Calculated properties

Within r2SCAN+rVV10, the reaction Ru(PhEt)* + H2 → RuH(PhEt)* + H* (with that H on an atom that held the fragment) on amorphous MoO3 with 4.1 OH per nm² (a model of molybdenum's native oxide), carrying the product of Ru(PhEt)(Et-chd) → Ru(PhEt)* + Et-chd (1.46 nm² periodic slab model) (remark: not checked against measurements; one patch of a glass that a learned potential made; the precursor's own reaction is doubtful) is found to have a reaction energy (from the separated reactants to the adsorbed products) of -0.12 eV.
The reaction Mo(CO)6 → Mo(CO)5* + CO on NH2-covered SiO2(101) in the α-cristobalite phase with an areal density of 4.9 NH2/nm² (1.63 nm² periodic slab model) was studied in rev-vdW-DF2//r2SCAN+rVV10 (remark: r2SCAN+rVV10 missed its lab check on barriers; the slab has a lower form; the surface is metastable, as it has a lower form), where its activation barrier (from the adsorbed state) equals 1.08 eV and its transition-state energy (relative to the separated reactants) equals 0.70 eV.